reaction of [WO$_{2}$(C$_{2}$H$_{3}$O$_{2}$)(OH)$_{2}$(H$_{2}$O)]⁻ with C$_{2}$H$_{4}$O$_{2}$ in water to give [WO$_{2}$(C$_{2}$H$_{3}$O$_{2}$)$_{2}$(OH)(H$_{2}$O)]⁻ and H$_{2}$O, ligand, in any protonation state: acetate
functional: ωB97M-V/SMD//B3LYP-D4 with 12 explicit outer waters plus a DLPNO-CCSD(T) correction found without them
remark: not checked against measurements, and ωB97M-V/SMD's mean absolute error on binding constants is 2.5 log units
log K value for the reaction at 25 °C: 2.0

the aqueous equilibrium [Pt(OH)4(H2O)2] + C2H5NO2 ⇌ [Pt(C2H4NO2)(OH)3(H2O)] + 2 H2O, ligand, in any protonation state: glycinate
functional: PBE0-D3(BJ)/SMD//B3LYP-D4 with 12 explicit outer waters
remark: not checked against measurements, and ωB97M-V/SMD's mean absolute error on binding constants is 2.5 log units
log K value for the reaction at 25 °C: 12.0

aqueous ligand substitution [CrO$_{2}$(OH)$_{2}$] + C$_{4}$H$_{6}$O$_{6}$ → [CrO$_{2}$(C$_{4}$H$_{5}$O$_{6}$)(OH)] + H$_{2}$O, ligand, in any protonation state: L-tartrate
functional: ωB97M-V/SMD//B3LYP-D4 with 12 explicit outer waters
remark: not checked against measurements, and ωB97M-V/SMD's mean absolute error on binding constants is 2.5 log units; a species often fell apart among outer waters
log K value for the reaction at 25 °C: 1.8
ΔG°_rxn(25 °C): -10.2 kJ/mol

ligand exchange [Ge(OH)$_{6}$]²⁻ + C$_{7}$H$_{6}$O$_{3}$ → [Ge(C$_{7}$H$_{4}$O$_{3}$)(OH)$_{4}$]²⁻ + 2 H$_{2}$O in water, ligand, in any protonation state: salicylate
functional: DLPNO-CCSD(T)/CBS//B3LYP-D4 plus ωB97M-V/SMD solvation with no outer waters
remark: not checked against measurements, and ωB97M-V/SMD's mean absolute error on binding constants is 9.3 log units
log K value for the reaction at 25 °C: 14.9

the aqueous equilibrium [Sn(C2H4NO2)(OH)3(H2O)] + C2H5NO2 ⇌ [Sn(C2H4NO2)2(OH)2] + 2 H2O, ligand, in any protonation state: glycinate
functional: r²SCAN-D4/SMD//B3LYP-D4 with no outer waters
remark: not checked against measurements, and ωB97M-V/SMD's mean absolute error on binding constants is 9.3 log units
log K value for the reaction at 25 °C: 5.9

exchange equilibrium [Hf(OH)$_{6}$]^2- + C$_{9}$H$_{7}$NO <=> [Hf(C$_{9}$H$_{6}$NO)(OH)$_{5}$]^2- + H$_{2}$O in aqueous medium, ligand, in any protonation state: 8-hydroxyquinolinate
functional: ωB97M-V/SMD//B3LYP-D4 with no outer waters
remark: not checked against measurements, and ωB97M-V/SMD's mean absolute error on binding constants is 9.3 log units
log K value for the reaction at 25 °C: 1.7
ΔG°_rxn(25 °C): -9.6 kJ/mol

[Zr(OH)$_{4}$(H$_{2}$O)$_{2}$](aq) + C$_{4}$H$_{7}$NO$_{4}$ ⇌ [Zr(C$_{4}$H$_{5}$NO$_{4}$)(OH)$_{2}$(H$_{2}$O)$_{2}$](aq) + 2 H$_{2}$O, ligand, in any protonation state: iminodiacetate
functional: ωB97M-V/SMD//B3LYP-D4 with no outer waters
remark: not checked against measurements, and ωB97M-V/SMD's mean absolute error on binding constants is 9.3 log units
log K value for the reaction at 25 °C: 15.1
ΔG°_rxn(25 °C): -86.5 kJ/mol

aqueous ligand substitution [Ru(OH)$_{4}$(H$_{2}$O)$_{2}$] + H$_{3}$PO$_{4}$ → [Ru(H$_{2}$PO$_{4}$)(OH)$_{3}$(H$_{2}$O)$_{2}$] + H$_{2}$O, ligand, in any protonation state: phosphate
functional: PBE0-D3(BJ)/SMD//B3LYP-D4 with 12 explicit outer waters
remark: not checked against measurements, and ωB97M-V/SMD's mean absolute error on binding constants is 2.5 log units
log K value for the reaction at 25 °C: -0.8

the aqueous equilibrium [Pt(OH)4(H2O)2] + CH3N5 ⇌ [Pt(CH3N5)(OH)4(H2O)] + H2O, ligand, in any protonation state: 5-aminotetrazolate
functional: r²SCAN-D4/SMD//B3LYP-D4 with no outer waters
remark: not checked against measurements, and ωB97M-V/SMD's mean absolute error on binding constants is 9.3 log units
log K value for the reaction at 25 °C: 8.5

[Pt(OH)$_{4}$(H$_{2}$O)$_{2}$](aq) + C$_{3}$H$_{4}$O$_{4}$ ⇌ [Pt(C$_{3}$H$_{2}$O$_{4}$)(OH)$_{2}$(H$_{2}$O)$_{2}$](aq) + 2 H$_{2}$O, ligand, in any protonation state: malonate
functional: PBE0-D3(BJ)/SMD//B3LYP-D4 with no outer waters
remark: not checked against measurements, and ωB97M-V/SMD's mean absolute error on binding constants is 9.3 log units
log K value for the reaction at 25 °C: 10.4

the aqueous equilibrium [WO2(C2HO4)(C2H2O4)(OH)(H2O)] + C2H2O4 ⇌ [WO2(C2HO4)2(C2H2O4)(H2O)] + H2O, ligand, in any protonation state: oxalate
functional: ωB97M-V/C-PCM//B3LYP-D4 with no outer waters
remark: not checked against measurements, and ωB97M-V/SMD's mean absolute error on binding constants is 9.3 log units
log K value for the reaction at 25 °C: -4.6

[Ru(OH)$_{4}$(H$_{2}$O)$_{2}$](aq) + C$_{5}$H$_{8}$O$_{2}$ ⇌ [Ru(C$_{5}$H$_{7}$O$_{2}$)(OH)$_{3}$(H$_{2}$O)](aq) + 2 H$_{2}$O, ligand, in any protonation state: acetylacetonate
functional: PBE0-D3(BJ)/SMD//B3LYP-D4 with no outer waters
remark: not checked against measurements, and ωB97M-V/SMD's mean absolute error on binding constants is 9.3 log units
log K value for the reaction at 25 °C: 10.3